Task: estimate the r2SCAN meta-GGA result for the (001) surface of TaNiPd2 in I4/mmm (no spin).
Answer: γ_surf 2.38 J/m2